First-principles data

FeCoRb2Se4 (Fddd, #70) / r²SCAN+rVV10 / mean Bader charge (Rb) 0.82 e / mean Bader charge (Co) 0.69 e / mean Bader charge (Fe) 0.94 e / mean Bader charge (Se) -0.81 e
Ga2IrRhSr (I-4m2, #119) / DFT (r2SCAN) / mean Bader charge (Sr) 1.43 e / mean Bader charge (Rh) -0.70 e / mean Bader charge (Ir) -1.11 e / mean Bader charge (Ga) 0.19 e